PBEsol ΔSCF on r²SCAN+rVV10 geometries run on Cl/Si(100)-(2×1) (1 ML, one Cl per dimer atom), surface Si atom (bonded to Cl and 2 Si, and to C of the adsorbate; 1.8 Å below the adsorbate-free surface's top heavy atom) beside reacted MeCHO (inserted into a surface Si-Si bond), coverage 0.85 per nm² (remark: other products may be lower) finished: core-level Si 2p3/2 binding energy (from the vacuum level of the adsorbate-free surface, calibrated to one measured line) = 105.75 eV, core-level Si 2p3/2 binding-energy shift (relative to the substrate's own line) = 0.74 eV